r2SCAN+rVV10 run on Ta₂Te₃(201̄) grown on AlGa₃N₄(010) [wurtzite (11-20)] finished: smallest cross-interface atomic separation = 2.85 Å, interface dipole potential step ΔV = -0.27 eV
r2SCAN+rVV10 run on Ru(0001)/La-terminated X1 oxyorthosilicate-structured La₂SiO₅(010) interface (remark: this method failed a lab check: a work of adhesion's change between two substrates) finished: interfacial work of separation = 1.21 J/m², W_ad (capped at 2γ_metal) = 1.21 J/m², contact angle = 129 °
r²SCAN run on TiCu–3C-SiC(110) interface finished: areal energy density of the interface = 0.79 J/m²
r2SCAN+rVV10 run on 1L-h-BN/Mo(111) finished: rigid work of separation = 0.427 J/m², interlayer spacing at the contact = 3.06 Å, work function Φ of the contact = 4.106 eV, vacuum level change (sheet-covered minus bare surface) = -1.057 eV
r2SCAN+rVV10 run on HoRh(110) grown on Si₃Ge(112) [diamond structure (110)] finished: smallest cross-interface atomic separation = 2.38 Å, interface dipole potential step ΔV = -1.12 eV
r2SCAN+rVV10 run on Cu₂CdGeSe₄(001) grown on ZnGeAs₂(100) finished: interfacial work of separation = 1.09 J/m², smallest cross-interface atomic separation = 2.31 Å, interface dipole potential step ΔV = -0.31 eV
r²SCAN run on CaAg–SiGe(100) interface finished: areal energy density of the interface = -0.30 J/m²
r2SCAN+rVV10 run on Nb₅Se₄(110) grown on SrMg₂Sb₂(101̄1) finished: smallest cross-interface atomic separation = 2.78 Å, interface dipole potential step ΔV = 0.26 eV
r2SCAN+rVV10 with HSE06 band edges run on TiCoSb(110) covered by Ge(110) finished: valence band discontinuity ΔE_v (positive if higher in the film) = 0.39 eV, conduction band discontinuity ΔE_c (positive if higher in the film) = -0.34 eV
r2SCAN+rVV10 with HSE06 band edges run on Ag(111) on AlF3(01−12) (rhombohedral trifluoride structure) finished: φ_Bn = 1.85 eV
r2SCAN with HSE06's opening run on amorphous SiO2/largely crystalline HfO2 with an oxide layer of 75% Yb and 25% Ta (remark: a learned potential made the glass; 4f levels left out) finished: calculated VBM-to-CBM gap of the slab = 4.856 eV
r2SCAN+rVV10 run on MgSiAs₂(100) covered by MgGeP₂(100), lattice match 2 (remark: not checked against measurements) finished: valence band discontinuity ΔE_v (positive if higher in the film) = -0.22 eV, conduction band discontinuity ΔE_c (positive if higher in the film) = 0.02 eV